optB88-vdW//rev-vdW-DF2 predicts that SiI3N(CH3)2 adspecies on the Si termination of tetragonal MoSi2(112) (remark: the same calculation in rev-vdW-DF2 missed its lab check on binding energies) has a harmonic free energy of adsorption at 10 Pa (200 °C) of 0.27 eV, a harmonic free energy of adsorption at 10 Pa (300 °C) of 0.58 eV and a harmonic free energy of adsorption at 10 Pa (400 °C) of 0.88 eV.
r2SCAN+rVV10//rev-vdW-DF2 predicts that ZnF2 adsorbed on the Mo (110) facet (remark: the same calculation in rev-vdW-DF2 missed its lab check on binding energies; an adsorbate has partly split; some starts fell apart, so it may be short-lived) has a harmonic free energy of adsorption at 10 Pa (200 °C) of -1.88 eV, a harmonic free energy of adsorption at 10 Pa (300 °C) of -1.66 eV and a harmonic free energy of adsorption at 10 Pa (400 °C) of -1.44 eV.
RPBE//rev-vdW-DF2 gives dmbd adsorbed on Ru(10-15) (dmbd: 2,3-dimethylbutadiene) (remark: the same calculation in rev-vdW-DF2 missed its lab check on binding energies) a harmonic free energy of adsorption at 10 Pa (200 °C) of -0.32 eV, a harmonic free energy of adsorption at 10 Pa (300 °C) of -0.04 eV and a harmonic free energy of adsorption at 10 Pa (400 °C) of 0.23 eV.
optB88-vdW//rev-vdW-DF2 predicts that CH3 adsorbed on the Ir (211) facet (remark: the same calculation in rev-vdW-DF2 missed its lab check on binding energies) has a harmonic free energy of adsorption at 10 Pa (200 °C) of -1.38 eV, a harmonic free energy of adsorption at 10 Pa (300 °C) of -1.14 eV and a harmonic free energy of adsorption at 10 Pa (400 °C) of -0.90 eV.
r2SCAN+rVV10//rev-vdW-DF2 predicts that Hhfac adsorbed on Rh(111) (Hhfac: hexafluoroacetylacetone (enol)) (remark: the same calculation in rev-vdW-DF2 missed its lab check on binding energies; the slab's lower magnetic state isn't used) has a harmonic free energy of adsorption at 10 Pa (200 °C) of -1.06 eV, a harmonic free energy of adsorption at 10 Pa (300 °C) of -0.75 eV and a harmonic free energy of adsorption at 10 Pa (400 °C) of -0.44 eV.
rev-vdW-DF2 predicts that Ni(EtCp)2 adsorbed on Ni(111) (remark: this method missed its lab check on binding energies) has a harmonic free energy of adsorption at 10 Pa (200 °C) of -0.55 eV, a harmonic free energy of adsorption at 10 Pa (300 °C) of -0.24 eV and a harmonic free energy of adsorption at 10 Pa (400 °C) of 0.06 eV.
r2SCAN+rVV10//rev-vdW-DF2 gives Ti(CH3)Cl3/C54-TiSi2(111) (Si-terminated) (remark: the same calculation in rev-vdW-DF2 missed its lab check on binding energies; some starts fell apart, so it may be short-lived) a harmonic free energy of adsorption at 10 Pa (200 °C) of 0.33 eV, a harmonic free energy of adsorption at 10 Pa (300 °C) of 0.61 eV and a harmonic free energy of adsorption at 10 Pa (400 °C) of 0.88 eV.
rev-vdW-DF2 predicts that AlH(CH3)2 adsorbed on the Al/Rh termination of RhAl(110) (remark: this method missed its lab check on binding energies; a bond is so stretched that an adsorbate may be little more than its pieces) has a harmonic free energy of adsorption at 10 Pa (200 °C) of -1.16 eV, a harmonic free energy of adsorption at 10 Pa (300 °C) of -0.91 eV and a harmonic free energy of adsorption at 10 Pa (400 °C) of -0.66 eV.